Compound	Space group	System	Method	Distance between Sr and its nearest neighbor As in the 0 charge state [Å]	Displacement of Sr from the lattice site in charge state 0 [Å]	Distance between Sr and its nearest neighbor As in the -1 charge state [Å]	Displacement of Sr from the lattice site in charge state -1 [Å]
cubic ordered In0.75Al0.25As	P-43m, no. 215	strontium replacing aluminum (SrAl), atomically ordered alloy	DD-RSH-CAM	2.91	0.62	2.90	0.43
CuAu-ordered Ga0.5Al0.5As	-	strontium replacing aluminum (SrAl), atomically ordered alloy	HSE06	2.84	0.69	2.88	0.60